DFT results

CaSiH₆ (space group R3̄) was studied in DFT (PBE), where its volume equals 9 Å3/atom.

RuRe₃V₃Si (space group R3̄m) (without spin polarization) was studied in r2SCAN meta-GGA, where its bulk elastic modulus equals 298 GPa.

Within DFT (PBE), ullmannite-type IrBiTe is found to have a density ρ of 12.16 g/cm³, an E_hull (compound itself excluded from the hull) of -60 meV per atom and an E_coh per atom of 4.30 eV/atom. In the lab, IrBiTe (mayingite, Pa-3) shows a density of 12.77 g/cm³ (from X-ray cell).

Within r2SCAN meta-GGA, LaAsP₄ (space group P1̄) is found to have a formation energy per atom of -0.7 eV/atom.

Within r2SCAN+rVV10, CsSiCl₃ (space group Pm3̄m) is found to have a density ρ of 3.29 g/cm³, an E_hull (compound itself excluded from the hull) of 268 meV per atom and an E_coh per atom of 3.34 eV/atom.

Mo₂V₃O₁₂ (space group P1̄) was studied in r2SCAN meta-GGA, where its formation energy per atom equals -2.3 eV/atom.

Co₂ClF₅ (space group C2) was studied in r2SCAN meta-GGA, where its maximum altermagnetic splitting ΔE_max equals 0.23 eV, its average altermagnetic (AM) splitting of opposite-spin bands equals 0.052 eV and its altermagnetic (AM) stabilisation energy ΔE = min(E_non-AM) − min(E_AM) equals 13.8 meV per magnetic atom.

Be₂CrTi (space group P4/mmm) was studied in r2SCAN meta-GGA, where its bulk elastic modulus equals 115 GPa.